Computed values

According to HSE, AuCd-type PtMo (-0.5% uniaxial deformation along [001]) has a lowest zone-center optical phonon frequency (negative if imaginary) of 101.0 1/cm.
According to GGA-PBEsol, RhMo (P4/mmm, no. 123) has an elastic stiffness coefficient c$_{13}$ of 203.6 GPa, an elastic stiffness coefficient c$_{33}$ of 494.1 GPa, an elastic stiffness coefficient c$_{44}$ of 199.4 GPa, a Poisson's ratio ν$_{H}$ in the Hill approximation of 0.273, a longitudinal sound speed in the polycrystalline material of 6.646 km s⁻¹ and a shear sound speed (polycrystalline) of 3.717 km s⁻¹.